{"compound": "copper", "space_group": "Fm-3m", "system": "Mn-S complex formed by replacing two Cu atoms with one Mn and one S, 108-site supercell, 3.60 Å apart, on lattice sites 3.57 Å apart, sharing 4 host neighbours", "method": "r²SCAN", "minimum S-Cu distance [Å]": 2.56, "distance of the sulfur atom from its nominal lattice position [Å]": 0.00}